CeBiO₂Cl₂ in No. 99
functional: r²SCAN+U shifted to the HSE06 gap
RI (long-wavelength limit): 2.12
clamped-ion dielectric permittivity ε(∞): 4.49
refractive index at 589 nm: 2.17
long-wavelength birefringence: 0.075
optical birefringence at 589 nm: 0.081
photon energy at which the direct absorption coefficient reaches 1 μm⁻¹: 4.61 eV

Na₄Hf₂Ge₃O₁₂ in No. 167
functional: r²SCAN shifted to the HSE06 gap
RI (long-wavelength limit): 1.71
clamped-ion dielectric permittivity ε(∞): 2.93
refractive index at 589 nm: 1.73
long-wavelength birefringence: 0.023
optical birefringence at 589 nm: 0.024
Abbe number Vd: 47

BaYPuO₆ in No. 163
functional: r²SCAN shifted to the HSE06 gap
RI (long-wavelength limit): 2.03
clamped-ion dielectric permittivity ε(∞): 4.12
refractive index at 589 nm: 2.12
long-wavelength birefringence: 0.132
optical birefringence at 589 nm: 0.152
Abbe number Vd: 14

Zn₂CoTa₂O₈ in No. 15
functional: r²SCAN+U shifted to the HSE06 gap
RI (long-wavelength limit): 2.09
clamped-ion dielectric permittivity ε(∞): 4.36
refractive index at 589 nm: 2.14
long-wavelength birefringence: 0.034
optical birefringence at 589 nm: 0.035
Abbe number Vd: 32

CsYMnS₃ in No. 63
functional: r²SCAN+rVV10 shifted to the HSE06 gap
RI (long-wavelength limit): 2.15
clamped-ion dielectric permittivity ε(∞): 4.63
refractive index at 589 nm: 2.25
long-wavelength birefringence: 0.161
optical birefringence at 589 nm: 0.214
Abbe number Vd: 14

CaSb₂H₂F₁₄ in No. 14
functional: r²SCAN shifted to the HSE06 gap
RI (long-wavelength limit): 1.39
clamped-ion dielectric permittivity ε(∞): 1.94
refractive index at 589 nm: 1.40
long-wavelength birefringence: 0.013
optical birefringence at 589 nm: 0.014
Abbe number Vd: 90

SrAu₂S₄ in No. 88
functional: r²SCAN shifted to the HSE06 gap
RI (long-wavelength limit): 2.89
clamped-ion dielectric permittivity ε(∞): 8.37
refractive index at 589 nm: 3.65
long-wavelength birefringence: 0.534
optical birefringence at 589 nm: 0.941
photon energy at which the direct absorption coefficient reaches 1 μm⁻¹: 1.96 eV

CsNaMg₂P₂ in No. 99
functional: r²SCAN+rVV10 shifted to the HSE06 gap
RI (long-wavelength limit): 2.48
clamped-ion dielectric permittivity ε(∞): 6.14
refractive index at 589 nm: 2.86
long-wavelength birefringence: 0.020
optical birefringence at 589 nm: 0.030
photon energy at which the direct absorption coefficient reaches 1 μm⁻¹: 1.93 eV